Computed values

Task: estimate the r2SCAN+rVV10 result for a Si atom (bonded to 2 H, and to 3 W of the surface) of intact adsorbed Si2H6 on W(110) (clean surface) (adsorbed at a surface density of 0.88 × 10¹⁴ per cm²) (remark: partly dissociated, with a bond stretched by over 18%; at best metastable, as a reacted form is lower).
Answer: length of the shortest silicon–hydrogen bond 1.48 angstrom, longest Si–H bond 1.71 angstrom, d_min(Si_ads–W_surf) 2.51 angstrom, longest Si–W(surf) bond length 2.58 angstrom and height along the surface normal, measured from the adsorbate-free slab's topmost heavy atom 1.9 angstrom

Q: What does r2SCAN+rVV10 give for a Si atom (bonded to 3 H and N) of intact adsorbed SiH3(NMe2) on (111) surface of iridium with 25% of its fcc hollows occupied by oxygen in a 2×2 superstructure (adsorbed at a surface density of 0.98 × 10¹⁴ per cm²) (remark: at best metastable, as a reacted form is lower)?
A: The length of the shortest silicon–hydrogen bond is 1.47 angstrom, the longest Si–H bond is 1.49 angstrom, the Si-N bond distance is 1.82 angstrom and the height along the surface normal, measured from the adsorbate-free slab's topmost heavy atom is 2.0 angstrom.

Task: estimate the r2SCAN+rVV10 result for a Si atom (bonded to 3 H and Si; 2.5 Å above the adsorbate-free surface's top heavy atom) of intact adsorbed Si2H6 on bare (0001) β-Si₃N₄ (adsorbed at a surface density of 0.67 × 10¹⁴ per cm²) (remark: the surface is metastable, as it has a lower form; at best metastable, as a reacted form is lower).
Answer: length of the shortest silicon–hydrogen bond 1.47 angstrom, longest Si–H bond 1.49 angstrom and length of the Si–Si bond 2.33 angstrom